{"formula": "Zn₄OSe₃", "sg": "P-43m", "case": "temperature: 300, carriers: holes, doping: 19", "xc": "r²SCAN", "calculated band gap of the band structure used [eV]": 0.78}